Calculated properties

| Compound | Space group | Case | Method | Result |
|---|---|---|---|---|
| Mg2CuAlSe4 | I-42m | +3% biaxial strain in the (100) plane | AM05 | calculated lowest direct band-gap energy E_dir 1.339 eV |
| MgSbO2F | P2_1/m | +2% uniaxial strain parallel to [001] | r²SCANh | calculated lowest direct band-gap energy E_dir 4.866 eV |
| Ag2GeTe3 | Cmc2_1 | - | DFT-HSE06 | calculated lowest direct band-gap energy E_dir 0.707 eV |
| AgZn2InO4 | I-42m | -2% uniaxial strain parallel to [110] | DFT-HSE06 | calculated lowest direct band-gap energy E_dir 1.179 eV; strain energy 1.507 meV atom⁻¹; σ (uniaxial, tension positive) -1.747 GPa |
| LiBiTi2O6 | P4mm | - | CAM-B3LYP+SOC | calculated lowest direct band-gap energy E_dir 6.925 eV |
| SrCaTi2N4 | P4mm | - | DFT-r2SCAN | calculated lowest direct band-gap energy E_dir 1.167 eV |
| Rb2HOBr | P2_1/m | -0.5% uniaxial strain parallel to [001] | DSH | calculated lowest direct band-gap energy E_dir 7.581 eV |
| CdSnSSe | P-6m2 | in the CdPbSSe lattice | HISS+SOC | calculated lowest direct band-gap energy E_dir 0.708 eV |
| SrSnTe2 | Cm | - | DFT (LDA) | calculated lowest direct band-gap energy E_dir 0.554 eV |
| BiScO3 | R3c | in the BiGaO3 lattice | DFT-HSE06 | calculated lowest direct band-gap energy E_dir 4.122 eV |
| Mg2Hg2Se3Te | P3m1 | (0001)-plane biaxial strain: +1% | GW (G₀W₀@HSE06) | calculated lowest direct band-gap energy E_dir 1.033 eV |
| Al6PAs5 | P3m1 | in the Ga6PAs5 lattice | DFT-r2SCAN | calculated lowest direct band-gap energy E_dir 2.321 eV |